HSE06 predicts that a regular O atom (as a self-trapping site) near the interface of amorphous HfO2 on amorphous In3GaZn2O8 (site in the amorphous In₃GaZn₂O₈ film, 1.3 Å off interface 1, bonds to 1 hafnium and 2 indium) (remark: one site in one model; one charge is only metastable; the glass itself may hold the carrier; this method missed its lab check) has a transition level above valence band of amorphous In3GaZn2O8 (+1/0) of -0.07 eV, a transition level below conduction band of amorphous In3GaZn2O8 (+1/0) of 2.33 eV, a transition level above valence band of amorphous HfO2 (+1/0) of 0.30 eV and a transition level below conduction band of amorphous HfO2 (+1/0) of 5.26 eV.